Task: estimate the hybrid DFT (HSE06) result for orthorhombic Cd$_2$PbS$_2$Te [Imm2, no. 44].
Answer: ΔH$_f$ -0.58 eV/atom

Q: What does DFT-LDA give for tetragonal Au$_6$Ag [P4/mmm, no. 123]?
A: The ΔH$_f$ is 0.06 eV/atom.